rock-salt YN in Fm-3m, cubic, (0 0 1) slab, 9.8 Å thin film
functional: HSE06@PBE
EA: 2.5 eV

HgMg3S3Se in P3m1, (11-20) surface, 10.3 Å film
functional: PBE
EA: 4.0 eV

rhombohedral CsGeCl3 in R3m, (11-20) surface, 7.7 Å film
functional: r2SCAN
EA: 2.5 eV

Na<sub>2</sub>Se, (110)-oriented film, roughly 10 Å in thickness, outermost Na sites occupied by Ag
functional: PBE
EA: 5.0 eV